ordered ZnSe0.25S0.75 in P-43m, #215, Cl interstitial, ordered alloy; r²SCAN (remark: the guest may have taken a host atom's site); Bader charge on Cl for defect charge state q = +1: -0.64 e
bare zinc-blende ZnS(110), etch step CHF3(g) → CHF2 (on 1 S) + F (on 1 Zn) (CHF3 breaking its C-F bond), surface area of 1.22 nm² per cell; transition-state theory on HSE06-D3(BJ)//r²SCAN+rVV10 (remark: not checked against measurements); log10 r (r in s⁻¹ per free site) from the gas phase at 1 Torr, 25 °C: -25.6; log10 r (r in s⁻¹ per free site) from the gas phase at 1 Torr, 250 °C: -13.8; log10 r (r in s⁻¹ per free site) from the gas phase at 1 Torr, 600 °C: -7.4; log10 k (k in s⁻¹) at 25 °C, starting from the adsorbed state: -19.5; log10 k (k in s⁻¹) at 250 °C, starting from the adsorbed state: -6.1; log10 k (k in s⁻¹) at 600 °C, starting from the adsorbed state: 1.1
monoclinic HfO2 in P21/c, S on O's site next to Sn on Hf's site, charge -1, spin 1/2, on the O site with 3 Hf at a mean 2.08 Å, about C1 symmetry, nucleus: Sn with 4 O at 2.04 to 2.27 Å and 1 S at 2.38 Å, part of the defect and with the most spin; HSE06 (remark: this charge is never the stable one); Voronoi spin population of the atom: 0.355 electrons; s-orbital spin population in the atom's PAW sphere: 0.444 electrons; p-orbital spin population in the atom's PAW sphere: 0.033 electrons; integrated d spin density inside the atomic PAW sphere: 0.001 electrons; f component of the site's PAW-sphere spin magnetisation: 0.004 electrons
OH-terminated α-cristobalite SiO2(101) bearing 4.9 single Si–OH groups per square nanometer, O atom (in C9H17N2O3Zr; bonded to O and C; accepting an H bond from O) of the adsorbed product of the step O-Zr(C5H5)(NMe2)2* + O3 → O-Zr(C5H5)(NMe2)(NMeCH2-OOOH)* (earlier: ZrCp(NMe2)3 binds at O-H and loses NMe2 as HNMe2), adsorption density 0.61 nm⁻²; r²SCAN on r²SCAN+rVV10 geometries (remark: the product may have lower forms; less sure, as electrons probably drifted into a level that the hole pulls down); Bader charge on core-ionised O, counting the hole's positive charge: -0.32 e; ΔN_Bader of the adsorbate (core-hole state minus ground state, overestimates charge transfer): 0.10